Calculated properties

| crystal | space group | system | theory | remark | result |
|---|---|---|---|---|---|
| intermetallic Zr2TaMn3 | No. 123 | fixed Ti2TaMn3 cell | PBEsol | doubtful | max. atomic spin moment ms 0.000 μB |
| Pb4MnSe2Te3 | No. 107 | (001) biaxial strain, ε = -2.4% | WC | not the ground state | max. atomic spin moment ms 4.567 μB |
| C14H8Fe2N6O4S4 | No. 2 | under 8 GPa | r²SCAN+SOC | - | max. atomic spin moment ms 2.608 μB; largest absolute orbital contribution to an atom's magnetic moment 0.019 μB |
| Li3CrO8 (lithium chromium oxide) | No. 121 | - | vdW-DF2 | - | max. atomic spin moment ms 1.062 μB |